Calculated properties

1. La2RuAlO6 [P4/mmm]: RPBE (remark: doubtful: it includes the strain energy of another functional's geometry) ΔH_f -2.40 eV per atom
2. Sn₄S₇Se [R3m]: PET-MAD-S 1.6 (machine-learned potential) ΔH_f -0.51 eV per atom
3. TaNb3W4Mo4 [Cm]: SevenNet-0 (machine-learned potential) ΔH_f -0.17 eV per atom
4. Nb₃Ir₃SnGeSi₂ [Pm]: rev-vdW-DF2 ΔH_f -0.33 eV per atom
5. ZnGeO₂ [P4/nmm]: DFT (LDA) ΔH_f -1.28 eV per atom
6. Ga₂TeSe [P6₃mc]: rev-vdW-DF2 ΔH_f -0.42 eV per atom
7. InGa4AsSb4 [R3m]: AM05 ΔH_f -0.14 eV per atom
8. Cu₆NBr₃ [Fm3̄m]: PBE+D4 ΔH_f 0.22 eV per atom